| Formula | Functional | Remark | Result |
|---|---|---|---|
| In2O3 (110) with a PdGa (110) overlayer | r2SCAN+rVV10 with HSE06 band edges | this method failed a lab check: a barrier's change between two metals on one substrate | Φ_Bn -0.34 eV; Φ_Bp 2.94 eV |
| amorphous BeO on monolayer MoTe2 | r2SCAN with hybrid band edges | a learned potential made the glass; this method failed its lab check | electron injection barrier 3.506 eV; hole injection barrier 3.456 eV |
| ZnTe (110) with a monoclinic MoO2 (10-1) overlayer | r2SCAN+rVV10 with HSE06 band edges | this method failed a lab check: a barrier's change between two metals on one substrate | Φ_Bn 1.63 eV; Φ_Bp 0.40 eV |
| Pd(111) on BeAl2O4(101) (olivine structure) | r2SCAN+rVV10 with HSE06 band edges | - | Φ_Bn 5.12 eV |
| HfSi2/Ge (100) interface | r2SCAN with HSE06 band edges | - | Φ_Bn 0.46 eV; Φ_Bp 0.19 eV |
| ZnF2 (100) with a RhSi (100) overlayer | r2SCAN+rVV10 with HSE06 band edges | this method failed a lab check: a barrier's change between two metals on one substrate | Φ_Bn 1.61 eV; Φ_Bp 4.54 eV |
| BaMg2P2 (0001) with a tetragonal MoO2 (101) overlayer | r2SCAN+rVV10 with HSE06 band edges | this method failed a lab check: a barrier's change between two metals on one substrate | Φ_Bn 0.21 eV; Φ_Bp 1.55 eV |
| TiB2 on InGaAs2(001) | r2SCAN with HSE06 band edges | this method failed a lab check: a barrier's change between two contacts on one III–V crystal; this method failed a lab check: a barrier's change between two nitrides or other such compounds on Si or Ge | Φ_Bn -0.08 eV; Φ_Bp 0.60 eV |
| MgAu/InAlAs2 (110) interface | r2SCAN with HSE06 band edges | this method failed its lab check | Φ_Bn 0.65 eV; Φ_Bp 0.71 eV |
| P-6m2 WN(10-12) on I41/a BaWO4(001) | r2SCAN+rVV10 with HSE06 band edges | this method failed a lab check: a barrier's change between two metals on one substrate | Φ_Bn 1.71 eV; Φ_Bp 4.50 eV |
| CoSi2/Si (111) interface, with Ir segregated at the interface | r2SCAN with HSE06 band edges | this method failed its lab check | Φ_Bn 0.46 eV; Φ_Bp 0.66 eV |
| V (110)/LaAlO3 (10−10) (rhombohedral perovskite structure) | r2SCAN+rVV10 with HSE06 band edges | the interface didn't stay intact | Φ_Bn 1.34 eV |